Hf3TaMn2Au18 intermetallic (I4mm, #107) by N12 (remark: doubtful: it includes the strain energy of another functional's geometry) → formation energy referenced to the P4/mmm phases of Hf2MnAu9 and Ta2MnAu9 -0.882 meV per atom